When an O atom (bonded to 2 In and 2 Ga; to 1 In and 2 Ga without the defect; 2.49 Å from the defect) at an O vacancy (charge 0; the missing O was bonded to 3 Ga; nearest metals Ga at 1.4 Å, Ga at 1.6 Å, Ga at 2.3 Å, In at 3.2 Å and In at 3.7 Å) in amorphous indium-gallium oxide (1:2 In:Ga) is calculated with r²SCAN (remark: not checked against measurements; a learned potential made the glass; includes a lasting rearrangement of the glass; with the core hole its sign may differ), the initial-state O 1s core-level binding energy shift relative to the O average in the defect-free film is 0.30 eV and the initial-state O 1s core-level binding energy shift relative to the same atom in the defect-free structure is 0.13 eV.
When an O atom (bonded to 2 In and 1 Ga; 3.30 Å from the defect) at an O vacancy with one H 4.1 Å away (charge -1; as H on metal; the missing O was bonded to 2 Ga and 1 Zn; the metals nearest to the vacant site are In at 2.0 Å, In at 2.1 Å, In at 2.4 Å, Ga at 2.8 Å and Ga at 3.5 Å) in InGaZnO$_{4}$ (amorphous) is calculated with r²SCAN (remark: not checked against measurements; a learned potential made the glass; it may ionize in a larger cell; metals trap two of the electrons, and in HSE06 such forms are almost never as stable as charge +1; without the cell's charged background, about 0.2 eV higher per unit of positive charge; with the core hole its sign may differ), the initial-state O 1s core-level binding energy shift relative to the O average in the defect-free film is -0.49 eV and the initial-state O 1s core-level binding energy shift relative to the same atom in the defect-free structure is 0.00 eV.
We ran r²SCAN on an O atom (neighbours In at 2.11 Å (which has 6 O), In at 2.13 Å (5 O), In at 2.23 Å (5 O), In at 2.25 Å (6 O)) in amorphous In-Ga oxide (In:Ga = 2:1) (defect-free, quenched sample 5) (remark: not checked against measurements; a learned potential made the glass) and found that its initial-state O 1s core-level binding energy shift relative to the O average in the defect-free film is 0.12 eV.
When an O atom (bonded to 1 In, 1 Ga and 1 Zn; 2.96 Å from the defect) at an O vacancy (charge +2; the missing O was bonded to 1 In, 1 Ga and 1 Zn; nearest metals Ga at 2.2 Å, In at 2.5 Å, Zn at 2.6 Å, In at 3.1 Å and Ga at 3.5 Å) in a-InGaZnO (In:Ga:Zn = 3:2:1) is calculated with r²SCAN (remark: not checked against measurements; a learned potential made the glass; without the cell's charged background, about 0.2 eV higher per unit of positive charge; with the core hole its sign may differ), the initial-state O 1s core-level binding energy shift relative to the O average in the defect-free film is 0.28 eV and the initial-state O 1s core-level binding energy shift relative to the same atom in the defect-free structure is 0.17 eV.
We ran r²SCAN on an O atom (bonded to 3 Ga; 3.89 Å from the defect) at interstitial H (charge +1; as a hydroxyl; nearest metals Ga at 2.3 Å, Ga at 2.4 Å, Ga at 2.7 Å, Ga at 2.9 Å and Ga at 3.1 Å) in amorphous gallium-zinc oxide (5:1 Ga:Zn) (remark: not checked against measurements; a learned potential made the glass; without the cell's charged background, about 0.2 eV higher per unit of positive charge; with the core hole its sign may differ) and found that its initial-state O 1s core-level binding energy shift relative to the O average in the defect-free film is 0.04 eV and its initial-state O 1s core-level binding energy shift relative to the same atom in the defect-free structure is 0.07 eV.
When an O atom (bonded to 1 In and 2 Ga; 2.65 Å from the defect) at an O vacancy holding two H (charge +2; as one H on metal and a hydroxyl; the missing O was bonded to 1 Ga and 3 Zn; nearest metals Zn at 1.9 Å, Zn at 2.0 Å, Zn at 2.3 Å, Ga at 3.1 Å and Zn at 3.4 Å) in a-InGaZnO (In:Ga:Zn = 2:1:3) is calculated with r²SCAN (remark: not checked against measurements; a learned potential made the glass; without the cell's charged background, about 0.2 eV higher per unit of positive charge; with the core hole its sign may differ), the initial-state O 1s core-level binding energy shift relative to the O average in the defect-free film is -0.14 eV and the initial-state O 1s core-level binding energy shift relative to the same atom in the defect-free structure is -0.23 eV.
When an O atom (bonded to 4 In; 2.78 Å from the defect) at an O vacancy (charge +2; the missing O was bonded to 4 In; nearest metals In at 2.1 Å, In at 2.3 Å, In at 2.6 Å, In at 2.7 Å and In at 3.3 Å) in In$_{2}$O$_{3}$ (amorphous) is calculated with r²SCAN (remark: not checked against measurements; a learned potential made the glass; without the cell's charged background, about 0.2 eV higher per unit of positive charge; with the core hole its sign may differ), the initial-state O 1s core-level binding energy shift relative to the O average in the defect-free film is 0.29 eV and the initial-state O 1s core-level binding energy shift relative to the same atom in the defect-free structure is 0.43 eV.
We ran r²SCAN on an O atom (bonded to 1 In and 2 Zn; 3.46 Å from the defect) at interstitial H (charge -1; as a hydroxyl; nearest metals Zn at 2.6 Å, Zn at 2.7 Å, Ga at 2.7 Å, In at 2.8 Å and Ga at 2.9 Å) in a-InGaZnO (In:Ga:Zn = 1:3:2) (remark: not checked against measurements; a learned potential made the glass; metals trap two of the electrons, and in HSE06 such forms are almost never as stable as charge +1; without the cell's charged background, about 0.2 eV higher per unit of positive charge; with the core hole its sign may differ) and found that its initial-state O 1s core-level binding energy shift relative to the O average in the defect-free film is -0.49 eV and its initial-state O 1s core-level binding energy shift relative to the same atom in the defect-free structure is 0.15 eV.
When an O atom (neighbours Ga at 1.81 Å (which has 4 O), Zn at 1.98 Å (4 O), In at 2.08 Å (5 O)) in a-InGaZnO (In:Ga:Zn = 1:4:1) (defect-free, quenched sample 4) is calculated with r²SCAN (remark: not checked against measurements; a learned potential made the glass), the initial-state O 1s core-level binding energy shift relative to the O average in the defect-free film is -0.09 eV.
We ran r²SCAN on an O atom (bonded to 3 Ga; 2.67 Å from the defect) at interstitial H (charge -1; as H on metal; nearest metals Ga at 1.6 Å, Ga at 1.8 Å, Ga at 2.8 Å, Ga at 2.9 Å and Ga at 3.0 Å) in Ga$_{2}$O$_{3}$ (amorphous) (remark: not checked against measurements; a learned potential made the glass; usually not the lowest form at this charge; without the cell's charged background, about 0.2 eV higher per unit of positive charge; with the core hole its sign may differ) and found that its initial-state O 1s core-level binding energy shift relative to the O average in the defect-free film is -0.39 eV and its initial-state O 1s core-level binding energy shift relative to the same atom in the defect-free structure is -0.21 eV.
We ran r²SCAN on an O atom (bonded to 3 In and 1 Ga; 2.63 Å from the defect) at an O vacancy holding one H (charge +1; as H on metal; the missing O was bonded to 3 In and 1 Ga; nearest metals In at 2.1 Å, Ga at 2.2 Å, In at 2.2 Å, In at 2.5 Å and In at 3.4 Å) in amorphous indium-gallium oxide (3:1 In:Ga) (remark: not checked against measurements; a learned potential made the glass; without the cell's charged background, about 0.2 eV higher per unit of positive charge; with the core hole its sign may differ) and found that its initial-state O 1s core-level binding energy shift relative to the O average in the defect-free film is -0.24 eV and its initial-state O 1s core-level binding energy shift relative to the same atom in the defect-free structure is 0.35 eV.
We ran r²SCAN on an O atom (bonded to 3 In and 1 Zn; 3.73 Å from the defect) at an O vacancy holding one H (charge +1; as H on metal; the missing O was bonded to 4 In; nearest metals In at 1.9 Å, In at 2.4 Å, In at 2.4 Å, In at 2.8 Å and Zn at 3.5 Å) in amorphous indium-zinc oxide (2:1 In:Zn) (remark: not checked against measurements; a learned potential made the glass; without the cell's charged background, about 0.2 eV higher per unit of positive charge; with the core hole its sign may differ) and found that its initial-state O 1s core-level binding energy shift relative to the O average in the defect-free film is 0.07 eV and its initial-state O 1s core-level binding energy shift relative to the same atom in the defect-free structure is -0.04 eV.